Simulation summary

r²SCAN run on Co3AuNi4 in Cm (remark: doubtful: it includes the strain energy of another functional's geometry) finished: formation energy = 0.12 eV per atom